First-principles data

Within r2SCAN, the (511) face of iridium indium antimonide IrIn31Sb32 (Cm) (remark: on the IrIn16Sb15 side of (511), with the saddle 0.14 eV below the gas) is found to have a r2SCAN CH4(g) dissociative chemisorption barrier of 0.00 eV.
The (110) face of intermetallic Sc2NiGa (Fm-3m) was studied in r2SCAN (remark: on (110), C next to Sc, H to Ni and Sc), where its r2SCAN CH4(g) dissociative chemisorption barrier equals 0.35 eV, its energy barrier for CH4 dissociation from the molecularly adsorbed state (r²SCAN) equals 0.51 eV and its E_TS for CH4 dissociation in r2SCAN equals 0.35 eV.
The (0001) face of intermetallic ZrNi6In2Ga4 (P6/mmm) was studied in r2SCAN (remark: on (0001), C next to In, H to In and Ni), where its r2SCAN CH4(g) dissociative chemisorption barrier equals 2.11 eV and its E_TS for CH4 dissociation in r2SCAN equals 2.11 eV.
Within r2SCAN, the (111) face of magnesium iridium arsenide Mg4Ir7As6 (Im-3m) (remark: on (111), next to Ir) is found to have a r2SCAN CH4(g) dissociative chemisorption barrier of 0.65 eV, an energy barrier for CH4 dissociation from the molecularly adsorbed state (r²SCAN) of 0.74 eV and an E_TS for CH4 dissociation in r2SCAN of 0.65 eV.